Computed values

CaLaRh$_{4}$Ge$_{4}$ (P4/mmm, tetragonal) by MACE-MPA-0 (machine-learned potential) => elastic stiffness coefficient c$_{44}$ 45.22 GPa, Poisson's ratio (Voigt–Reuss–Hill average) 0.282, longitudinal sound speed in the polycrystalline material 4.379 km/s, S-wave velocity of the polycrystalline material 2.412 km/s, Debye temperature from elastic wave velocities 301.2 K